SrIn2S4 (Fddd) was studied in r2SCANh, where its calculated lowest direct bandgap equals 3.32 eV, its calculated Eg^SOC equals 3.29 eV, its ρ_calc equals 4.03 g cm⁻³ and its energy above the convex hull of competing phases equals -46 meV per atom.